First-principles data

With DFT (r2SCAN), we obtain for Cu₂ZnSnO₄ (space group #12) a me* of 0.48 m_0. Calculations on V₁₀CuAg (space group #12) with HSE12 yield a density of states within about 0.4 eV of the Fermi energy of 0.539 states/eV per atom. With DFT (r2SCAN), we obtain for Pt₃Pd₃Ag₃In₂Ga (space group #35) (remark: without LO-TO splitting) an ω_max(Γ) of 197 cm⁻¹. With DFT (r2SCAN), we obtain for In2Ga3AlSb6 (space group Pmm2) a lowest q = 0 optical phonon frequency ν_opt (minus sign if imaginary) of 38.16 cm⁻¹, an average lattice thermal conductivity at 300 K of 13.96 W/m-K and an orientation-averaged phonon thermal conductivity at 300 K for isotopically pure material of 14.09 W/m-K.